DFT results

MACE-MPA-0 (machine-learned potential) gives ScInGa₂O₆ (R3) a formation energy of -2.31 eV per atom.
SevenNet-0 (machine-learned potential) gives ordered Cs₁.₅Rb₀.₅LiInCl₆ (R3m) a formation energy of -1.73 eV per atom.
DFT (PBEsol) gives TiSn₂O₆ (C2) a formation energy of -2.10 eV per atom.
MACE-MPA-0 (machine-learned potential) predicts that a sheet of PdTa2S3TeSe2 has a formation energy of -0.73 eV per atom.
RPBE+D3 gives In₃P₂Sb (Imm2) (remark: doubtful: it includes the strain energy of another functional's geometry) a formation energy of -0.18 eV per atom.
DFT (PBEsol) predicts that Hf3Nb2C2N3 (Imm2) has a formation energy of -1.37 eV per atom.
DFT (r2SCAN) gives ZrS2 (Pca21) a formation energy of -1.71 eV per atom. Measurements on ZrS2 (α, P-3m1) find a formation enthalpy of -577.39 kJ/mol (298 K).
DFT (LDA) gives Hg2STe (R3m) a formation energy of -0.18 eV per atom.
DFT (PBEsol) gives GaPN₂O (Cm) a formation energy of -0.94 eV per atom.
DFT (r2SCAN) predicts that ordered Sn₀.₅Si₀.₅O₂ (P4̄2₁m) has a formation energy of -2.26 eV per atom.
PET-MAD-S 1.6 (machine-learned potential) predicts that a 2D form of Sc₃SbAs₂Se₃Te₆ has a formation energy of -0.80 eV per atom.
LAK predicts that WMo₂S₃Se₃ (Cm) (remark: doubtful: it includes the strain energy of another functional's geometry) has a formation energy of -0.75 eV per atom.
SevenNet-l3i5+D3(BJ) (machine-learned potential) gives PdCdO₃ (Cc) a formation energy of -0.45 eV per atom.
MACE-MPA-0 (machine-learned potential) predicts that Hf₂CuAl₃ (Cm) has a formation energy of -0.40 eV per atom.
PET-OMat-S (machine-learned potential) gives ordered CoNiAl₀.₅In₁.₅ (I4mm) a formation energy of -0.09 eV per atom.
MACE-MPA-0 (machine-learned potential) predicts that Rb₂Al₂As₂O₇ (Imm2) has a formation energy of -2.26 eV per atom.